First-principles data

## Ag4AuSnSb2 (P-4m2)
DFT (PBEsol) results
volume: 20 Å³/atom

## Al4 Co2 Cu1 Ir1 (R-3m)
MACE-MPA-0 (machine-learned potential) results
bulk modulus: 183 GPa

## ordered Hf0.5Ti0.5Br3 (P-31m), +4.5% equibiaxial strain in (11-20)
r2SCAN+D3(BJ) results
volume: 32 Å³/atom

## Ga3 O2 Y6 (I4/mmm)
r2SCAN meta-GGA results
density of states within about 0.4 eV of the Fermi level: 0.353 states/eV per atom
shear modulus (Hill average): 41.75 GPa
Young's modulus (Hill average): 106.3 GPa
elastic constant C11: 138.0 GPa
elastic constant C12: 61.01 GPa
elastic constant C13: 42.98 GPa

## Ba2GaO4 (I4/mmm)
r2SCAN meta-GGA results
computed band gap: 0.0 eV

## C4 Si1 Ta2 W1 (P3m1)
HSE06 hybrid DFT results
computed band gap: 0.0 eV

## CdZn5Se4Te2 (P31m), +0.8% biaxial strain in the (0001) plane
DFT-LDA results
computed band gap: 0.8 eV

## As4 Cd2 Si1 Sn1 (Ama2)
DFT (PBEsol) results
formation energy: -0.1 eV/atom

## delafossite CuGaO2 (R-3m), +1.5% uniaxial strain along [11-20]
HSE06 hybrid DFT results
mean transverse strain: -0.328 %

## RhAgCu2 (Pmm2)
SevenNet-0 (machine-learned potential) results
lowest optical phonon at the zone centre (negative if imaginary): 57.76 cm⁻¹

## ordered Ge1.5Si1.5N4 (P-6)
r2SCAN0 results
computed band gap: 5.9 eV

## C6H2F4 (P21/c), under 6 GPa
r2SCAN+D3(BJ) results
remark: without LO-TO splitting
highest zone-center phonon frequency: 3313 cm-1